| Crystal | Symmetry | Case | Theory | Net magnetic moment [μB per atom] |
|---|---|---|---|---|
| potassium manganese bismuth chloride KMnBiCl₆ | P312 | spins ferromagnetic | WC | 0.56 |